Calculated properties

When CsRb2ReO4 in I-4 is calculated with GGA-PBEsol, the lowest optical phonon at the zone centre (negative if imaginary) is 50.46 cm⁻¹. We ran SevenNet-l3i5 (machine-learned potential) on Sc2InGa3N6 in #6 and found that its bulk modulus is 191 GPa. We ran Stillinger-Weber (force field) on Hg4STe3 in #8 and found that its shear modulus (Hill average) is 15.58 GPa, its Young's modulus (Hill average) is 42.07 GPa, its Poisson's ratio (Hill average) is 0.350, its longitudinal speed of sound in a polycrystal is 2.895 km/s, its transverse speed of sound in a polycrystal is 1.389 km/s and its elastic Debye temperature is 147.6 K. We ran HSE03 on V9Ti2Re in #65 and found that its density of states within about 0.4 eV of the Fermi level is 1.126 states/eV per atom. When MgK2ZnF6 in Fm-3m is calculated with PBEsol+D3(BJ), the energy of formation is -2.97 eV per atom. When Co2GaGe in #225 ((001)-plane biaxial strain: +3%) is calculated with MACE-MPA-0 (machine-learned potential), the lowest optical phonon at the zone centre (negative if imaginary) is 127.5 cm⁻¹. We ran r²SCAN on TiVN in P4/nmm (remark: without LO-TO splitting) and found that its top optical phonon is 633 cm⁻¹. When Pd3Pt3Ag2 in #12 is calculated with GGA-PBEsol (remark: doubtful), the energy of mixing from Pd3Ag and Pt3Ag in the Cmmm structure is -8.138 meV/atom. When In4NAs2P in P3m1 is calculated with HSE, the energy of formation is -0.06 eV per atom. We ran PET-OMat-S (machine-learned potential) on isoferroplatinum (FePt3) (remark: not the ground state) and found that its lowest optical phonon at the zone centre (negative if imaginary) is 104.3 cm⁻¹. When PbGe in Pmma is calculated with r²SCAN, the density is 7.290 g/cm³, the mean distance to the nearest neighbour is 2.642 Å, the lattice constant a is 4.184 Å, the lattice constant b is 4.538 Å, the lattice constant c is 6.714 Å and the mean distance from the Pb site to its 4 nearest neighbours is 2.882 Å. When CuIn in #194 is calculated with GGA-PBEsol, the volume is 18.2 Å³ per atom. We ran GLLB-SC on SiGe3C4 in #215 and found that its theoretical band gap is 2.85 eV. When bct Si in #139 (P = 4 GPa) is calculated with r²SCAN0, the theoretical smallest direct gap is 1.632 eV. In experiments on Si (Fd-3m) at ambient pressure, the smallest direct gap is 3.4 eV (298 K, at Γ). We ran PET-OMat-S (machine-learned potential) on ZnSnAs2 in R3m and found that its mean lattice thermal conductivity at 300 K is 9.454 W/(m K), its lattice thermal conductivity across the c axis at 300 K is 11.28 W/(m K), its lattice thermal conductivity along the c axis at 300 K is 5.812 W/(m K) and its mean lattice thermal conductivity at 300 K with a single isotope of each element is 9.684 W/(m K). When ZnSnAs2 (chalcopyrite, I-42d) is measured, the thermal conductivity is 15 W/(m K) (300 K). We ran r²SCAN on BeCd3S3Se in P3m1 (at 1 GPa) and found that its static permittivity is 10.1. We ran RS-DDH on K2TiTeO6 in #225 (same cell size and shape as K2HfTeO6) and found that its theoretical smallest direct gap is 2.651 eV. We ran r²SCAN on Mg2Er in I41/amd and found that its net moment is 0.95 μB per atom. When BaAg2SiSeS3 in #8 is calculated with GGA-PBEsol, the mean electron mass is 0.20 electron masses. When CaMgBiBr in #166 is calculated with HISS+SOC, the theoretical smallest direct gap is 1.669 eV. When MgZnO2 in R3m (+2.4% biaxial strain in the (10-10) plane) is calculated with GGA-PBEsol, the volume is 12.1 Å³ per atom. We ran DFT-LDA on ScSeF in #12 (remark: without LO-TO splitting) and found that its top optical phonon is 406 cm⁻¹. When ZnCdGeSe4 in I-4 is calculated with r²SCAN, the lowest optical phonon at the zone centre (negative if imaginary) is 60.60 cm⁻¹, the mean electronic relative permittivity is 6.397 and the long-wavelength refractive index (mean over directions) is 2.529. When Ti2AuB2 in #65 is calculated with r²SCAN+SOC, the theoretical band gap is 0.00 eV. When VGa in Cmcm (-0.75% biaxial strain in the (001) plane) is calculated with r²SCAN+SOC, the density of states within about 0.2 eV of the Fermi level is 0.457 states/eV per atom, the mean Fermi velocity is 2.986 10⁵ m/s, the energy relative to the unstrained cell is 1.085 meV/atom and the mean in-plane stress, positive in tension is -1.758 GPa. When TeOBr2I2 in #12 is calculated with r²SCAN+rVV10, the density is 5.144 g/cm³, the mean distance to the nearest neighbour is 2.513 Å, the lattice constant a is 11.32 Å, the lattice constant b is 4.046 Å, the lattice constant c is 8.378 Å and the β of the conventional cell is 110.4 °. When Nb4Mn in #87 is calculated with r²SCAN, the volume is 16.5 Å³ per atom. We ran BEEF-vdW on CdHg2S2Se in #160 (remark: without LO-TO splitting) and found that its top optical phonon is 257 cm⁻¹. We ran HSE on TiMo2SiC2 in #194 (remark: without LO-TO splitting) and found that its top optical phonon is 727 cm⁻¹. We ran MACE-MPA-0 (machine-learned potential) on KYRuH6 in #216 (remark: without LO-TO splitting) and found that its top optical phonon is 1748 cm⁻¹. We ran HSE on TiCu3 in #59 (under uniaxial strain of -3% in the [010] direction) and found that its theoretical band gap is 0.00 eV. When ZnGeSe3 in R-3 is calculated with HSE06+D3(BJ), the volume is 21.2 Å³ per atom.